Computed values

With optB88-vdW, we obtain for szomolnokite (FeSO₄·H₂O) an elastic constant C33 of 70.6 GPa, an elastic constant C44 of 25.9 GPa and an elastic constant C66 of 26.7 GPa.
With rVV10, we obtain for B2 MgAg an elastic constant C33 of 83.0 GPa, an elastic constant C44 of 45.7 GPa and an elastic constant C66 of 45.7 GPa. Experiment gives it a C44 of 48 GPa (B2, single crystal, 298 K).
Calculations on chromium gallium carbide (No. 194) with RPBE yield an elastic constant C33 of 288 GPa, an elastic constant C44 of 110 GPa and an elastic constant C66 of 109 GPa.
With rev-vdW-DF2, we obtain for YbAgGe (No. 189) an elastic constant C33 of 100 GPa, an elastic constant C44 of 51.0 GPa and an elastic constant C66 of 30.4 GPa. When YbAgGe (P-62m) is measured, the C33 is 39.7 GPa (hexagonal, single crystal, 4.2 K, zero field, ultrasonic phase comparison), the C44 is 34.4 GPa (ZrNiAl type, single crystal, 4.2 K, ultrasonic phase comparison) and the C66 is 25 GPa (ZrNiAl type, single crystal, 4.2 K, ultrasonic phase comparison).